We ran transition-state theory on r2SCAN+rVV10 on bis(ethylcyclopentadienyl)ruthenium adsorbed on a full inhibitor layer of (diethylamino)trimethylsilane (bound by SiMe3(NEt2) + H* → SiC3H9* + C4H11N; 2.8 per nm²), less one molecule per cell, on amorphous SiO2 with 4.1 OH per nm² (1.45 nm² cell) (remark: not checked against measurements; one patch of a glass that a learned potential made; the slab has a lower form; with estimated vibrations) and found that its Arrhenius activation energy of molecular desorption at 250 °C is 0.71 eV, its log10(ν$_{des}$ / s⁻¹) for desorption of the intact molecule at 250 °C is 18.2, its log10 of the rate constant for non-dissociative desorption in s⁻¹ at 150 °C is 9.8, its log10 of the rate constant for non-dissociative desorption in s⁻¹ at 250 °C is 11.4 and its log10 of the rate constant for non-dissociative desorption in s⁻¹ at 350 °C is 12.5.